Calculated properties

1. amorphous InGaZnO4, Ga atom (bonded to 4 O; 2.92 Å from the defect) at interstitial H (charge -1; as H on metal; nearest metals Ga at 1.5 Å, Zn at 2.3 Å, Ga at 2.5 Å, Ga at 2.9 Å and Zn at 3.0 Å): DFT-r2SCAN (remark: not checked against measurements; a learned potential made the glass; the structure isn't a minimum in HSE06; usually not the lowest form at this charge; without the cell's charged background, about 0.2 eV higher per unit of positive charge; with the core hole its sign may differ) initial-state Ga 1s binding-energy shift (relative to its element's mean in the defect-free film) -0.05 eV, initial-state Ga 1s binding-energy shift (relative to the same atom without the defect) 0.09 eV
2. Ga2O3 in the amorphous state, Ga atom (bonded to 5 O; 3.56 Å from the defect) at interstitial H (charge -1; as a hydroxyl; nearest metals Ga at 2.4 Å, Ga at 2.7 Å, Ga at 3.6 Å, Ga at 3.7 Å and Ga at 3.7 Å): DFT-r2SCAN (remark: not checked against measurements; a learned potential made the glass; metals trap two of the electrons, and in HSE06 such forms are almost never as stable as charge +1; without the cell's charged background, about 0.2 eV higher per unit of positive charge; with the core hole its sign may differ) initial-state Ga 1s binding-energy shift (relative to its element's mean in the defect-free film) -0.01 eV, initial-state Ga 1s binding-energy shift (relative to the same atom without the defect) 0.11 eV